r2SCAN on r2SCAN+rVV10 geometries predicts that a surface Al atom (bonded to 3 O and F, and to F of the adsorbate; 3.2 Å below the adsorbate-free surface's top heavy atom) beside reacted XeF2 (split into Xe (with no bond to the surface) and 2 × F (on Al)) on a-Al2O3 (7.2 F/nm²) (coverage = 0.90/nm2) (remark: one small patch, and a learned potential made the glass; the surface is metastable, as it has a lower form; other products may be lower) has a Bader charge of Al (ground state) of 2.52 e and a Bader charge of Al (with the core hole, counting its charge) of 3.04 e.